Formula & Symmetry & Case & Functional & Remark & Result \\
\hline
a-SiO2 (4.1 OH/nm²) & - & tris(acetylacetonato)ruthenium adsorbed on a full inhibitor layer of (dimethylamino)trimethylsilane (bound by SiMe3(NMe2) + H* → SiC3H9* + C2H7N; 2.8 per nm²), less one molecule per cell,, 1.45 nm² surface unit cell & optB88-vdW//r2SCAN+rVV10 & not checked against measurements; crowded by its periodic images; one patch of a glass that a learned potential made; the slab has a lower form & energy change on adsorption of the intact molecule (negative if bound) -1.18 eV \\
hydroxylated monoclinic ZrO2(-111), with 4.5 bridging OH per nm² & - & reaction Hacac → acac* + H* (by O-H scission; Hacac = acetylacetone (enol)), 1.33 nm² cell & HSE06-D3(BJ)//r2SCAN+rVV10 & not checked against measurements & reaction energy from the separated reactants to the adsorbed products -1.79 eV \\
Al(dmap)(CH3)2 adsorbed on Cu(111) & - & dmap: 1-dimethylamino-2-propoxide & optB88-vdW//rev-vdW-DF2 & the same calculation in rev-vdW-DF2 missed its lab check on binding energies & G_ads (harmonic), 10 Pa, 200 °C 0.24 eV; G_ads (harmonic), 10 Pa, 300 °C 0.52 eV; G_ads (harmonic), 10 Pa, 400 °C 0.79 eV \\
single Cu adatom on Ge-substituted Mo(110) (Ge in 1/4 of the top layer) & - & - & r2SCAN+rVV10 & not checked against measurements; the added element's arrangement is assumed & surface migration energy by the hopping mechanism, easiest direction 0.456 eV; activation barrier for atomic exchange between the adatom and the surface layer 0.721 eV \\
dissociation of adsorbed cyclo[CH(SiCl2)CHCHCHCH] into adsorbed Cp and adsorbed SiCl2 on Ru/Si-terminated CsCl-type RuSi(110) & - & - & harmonic transition-state theory on RPBE//rev-vdW-DF2 & - & log10 of the rate constant of the forward reaction in s⁻¹ at 200 °C 4.1; log10 of the rate constant of the forward reaction in s⁻¹ at 300 °C 5.7; log10 of the rate constant of the forward reaction in s⁻¹ at 400 °C 6.8; log₁₀(k_−1/s⁻¹), reverse step, per site with θ = 1 for each reacting adsorbate, T = 300 °C 6.1 \\
unpassivated, adsorbate-free p(2x2) Si(100) with asymmetric surface dimers & - & reaction PCl3 → PCl2* + Cl*, 1.18 nm² surface unit cell & optB88-vdW//r2SCAN+rVV10 & not checked against measurements & reaction energy from the separated reactants to the adsorbed products -3.13 eV \\
Cu2HfIn intermetallic & Fm-3m & after r2SCAN structural relaxation & r2SCAN+SOC & - & Fermi velocity averaged over the Fermi surface 7.93 ×10⁵ m/s \\
BaMg2Sn2 intermetallic & P4/nmm & after r2SCAN structural relaxation & PBEsol & - & ρ₀λ product along a (constant mean free path approximation) 29.6 ×10⁻¹⁶ Ω m²; (ρ₀λ)_c, constant mean free path 250 ×10⁻¹⁶ Ω m²; ρ·λ (constant-MFP model, with ρ taken as 3/Tr σ) 41.9 ×10⁻¹⁶ Ω m² \\
reaction Si(OH)3-OGa(OH)2(H2O) + H3PO4 (aqueous Si–O cleavage, Ga silicate cluster model) & - & 3 extra explicit H2O, [etchant] = 1 M, associative alternative to the lowest pathway found & ωB97M-V/SMD//B3LYP-D4 & this method missed its lab check; the metal has fewer neighbors than in many solids, so may react far more easily than its film; the metal may hold too few waters; forms with a further bridge, which can be much lower, were left out & Δ‡G at 25 °C (greatest increase from the reactants or any preceding local minimum) 68.2 kJ mol⁻¹ \\
a single Mo adatom on Pd(100) & - & - & PBEsol & the same calculation in r2SCAN+rVV10 missed its lab check on metal adatoms; functionals disagree on its spin; one such structure, met by chance & E_ads relative to the isolated atom, incorporated or surface-restructured configuration -7.197 eV \\
zinc-blende indium(III) arsenide & F-43m & C on the In site (C_In), charge state +1 & r2SCAN + T-matrix & not checked against measurements; the defect's scattering is probably a little low; a weak resonance can come from the cell's size; the host's gap nearly or wholly closes in this functional & phonon-scattering resonance frequency f_res 2.6 THz \\
the gas-phase ion-pair formation e⁻ + SiFCl2Br → SiFCl2⁺ + Br⁻ + e⁻ & - & - & r2SCAN-D4//ωB97X-D3(BJ) & not checked against measurements & thermochemical threshold Eth(0 K) 8.90 eV \\